## Cu in Fm$\bar{3}$m, No. 225, Al_Cu–Mn_Cu defect pair, 108-site supercell, pair separation 3.56 Å, lattice-site separation 3.57 Å, 4 common host neighbors
r²SCAN results
remark: this method missed its lab check on indium's pairs in Cu and Ag
pair binding energy (positive when binding is favorable): 0.022 eV

## one molybdenum atom on a suspended hexagonal BN single layer with a four-atom nanopore centred on a missing N site, its three neighbours also missing
rev-vdW-DF2 on r2SCAN+rVV10 geometries results
remark: the same calculation in r2SCAN+rVV10 missed its lab check
binding energy at the most stable site, relative to the free atom (positive = bound): 9.66 eV
lowest-energy-site energy with respect to an adatom on the pristine monolayer: -9.40 eV

## one F atom + free-standing SV graphene (one C vacancy)
RPBE-D3(0) on r2SCAN+rVV10 geometries results
remark: barely checked against measurements
binding energy at the most stable site (relative to the free atom, positive if bound): 4.61 eV
energy relative to ½ F2 (at its deepest site): -3.63 eV

## one V atom on free-standing monolayer 1T-PtSe2 with two Se vacancies, one in each face and as close as they can be
RPBE on r2SCAN+rVV10 geometries results
remark: the same calculation in r2SCAN+rVV10 missed its lab check; a lower state that displaces an atom of the sheet isn't counted
binding energy at the most stable site, relative to the free atom (positive = bound): 4.46 eV
lowest-energy-site energy with respect to an adatom on the pristine monolayer: -1.98 eV

## single Li atom on freestanding 1H-MoS$_{2}$ monolayer with two adjacent S column vacancies (four S atoms missing)
rev-vdW-DF2 on r2SCAN+rVV10 geometries results
remark: the same calculation in r2SCAN+rVV10 missed its lab check
binding energy at the most stable site, relative to the free atom (positive = bound): 2.79 eV
energy at the penetration transition state, referenced to the free atom: -0.26 eV
lowest-energy-site energy with respect to an adatom on the pristine monolayer: -1.06 eV
energy at the top of the pass-through path measured from the adatom state on the pristine monolayer: 1.46 eV

## Pd single atom + V_S(top) in free-standing 1T-HfS$_{2}$ monolayer
HSE06+rVV10 on r2SCAN+rVV10 geometries results
remark: the same calculation in r2SCAN+rVV10 missed its lab check
binding energy at the most stable site, relative to the free atom (positive = bound): 4.90 eV
energy at the penetration transition state, referenced to the free atom: -2.21 eV
lowest-energy-site energy with respect to an adatom on the pristine monolayer: -1.64 eV
energy at the top of the pass-through path measured from the adatom state on the pristine monolayer: 1.05 eV

## one Cu adatom on free-standing monolayer 1T-PtSe$_{2}$ with one Pt vacancy
RPBE on r2SCAN+rVV10 geometries results
remark: the same calculation in r2SCAN+rVV10 missed its lab check; a much deeper state that heals the lattice may be missing; a lower state that displaces an atom of the sheet isn't counted
binding energy at the most stable site, relative to the free atom (positive = bound): 2.34 eV
lowest-energy-site energy with respect to an adatom on the pristine monolayer: -1.14 eV

## single Pt atom on unsupported 1H-phase WSe$_{2}$ monolayer with a pore left by removing one W and its full shell of six Se
r2SCAN+rVV10 results
remark: this method missed its lab check; the empty opening is metastable
binding energy at the most stable site, relative to the free atom (positive = bound): 7.66 eV
relative energy of the deepest site (zero: Pt atom in its bulk): -1.55 eV
lowest-energy-site energy with respect to an adatom on the pristine monolayer: -4.97 eV

## single zirconium adatom on suspended monolayer NbS$_{2}$ (1H polytype) without defects
RPBE on rev-vdW-DF2 geometries results
remark: the same calculation in r2SCAN+rVV10 missed its lab check
binding energy at the most stable site, relative to the free atom (positive = bound): 7.11 eV
energy at the penetration transition state, referenced to the free atom: -3.73 eV

## Al single atom + V_S(top) in free-standing 1T-ZrS$_{2}$ monolayer
RPBE on r2SCAN+rVV10 geometries results
remark: the same calculation in r2SCAN+rVV10 missed its lab check
binding energy at the most stable site, relative to the free atom (positive = bound): 2.23 eV
energy at the penetration transition state, referenced to the free atom: -0.41 eV
lowest-energy-site energy with respect to an adatom on the pristine monolayer: -0.14 eV
energy at the top of the pass-through path measured from the adatom state on the pristine monolayer: 1.68 eV

## Sc atom adsorbed on free-standing graphene containing a divacancy with 4 O-for-C substitutions around its edge
HSE06+rVV10 on r2SCAN+rVV10 geometries results
remark: the same calculation in r2SCAN+rVV10 missed its lab check
binding energy at the most stable site, relative to the free atom (positive = bound): 4.22 eV
energy at the penetration transition state, referenced to the free atom: -2.85 eV
lowest-energy-site energy with respect to an adatom on the pristine monolayer: -3.02 eV
energy at the top of the pass-through path measured from the adatom state on the pristine monolayer: -1.65 eV

## one Na atom on free-standing single-layer h-BN with one missing B atom, under 2% biaxial tensile strain
r2SCAN+rVV10 results
remark: this method missed its lab check
binding energy at the most stable site, relative to the free atom (positive = bound): 4.07 eV
energy at the penetration transition state, referenced to the free atom: -1.18 eV
relative energy of the deepest site (zero: Na atom in its bulk): -2.94 eV
energy relative to bulk Na at the transition state for passing through: -0.05 eV
lowest-energy-site energy with respect to an adatom on the pristine monolayer: -3.93 eV
energy at the top of the pass-through path measured from the adatom state on the pristine monolayer: -1.04 eV